{"compound": "O-site N near the a-SiO2/a-InGaZnO4 interface", "system": "a-InGaZnO4 side, 6.5 Å from interface 1, local coordination 1 Ga + 1 In + 1 Zn", "method": "TASK", "remark": "one site in one model; a metastable level in HSE06; the glass itself may hold the carrier; includes a wider rearrangement of the stack; its depth differs with its charge; the same calculation in HSE06 missed its lab check", "thermodynamic charge-state transition energy (+2/+1) measured from the valence band top of amorphous InGaZnO4 [eV]": 1.54, "thermodynamic charge-state transition energy (+1/0) measured from the valence band top of amorphous InGaZnO4 [eV]": 0.87}